{"formula": "ordered MgS0.25Te0.75", "sg": "P-4m2", "xc": "DFT-PBE", "lowest zone-center optical phonon frequency (negative if imaginary) [cm⁻¹]": 45.93}
{"formula": "CdHgBr2I2", "sg": "P-4m2", "xc": "PET-OMAD-S+D3(BJ) (machine-learned potential)", "lowest zone-center optical phonon frequency (negative if imaginary) [cm⁻¹]": 14.75}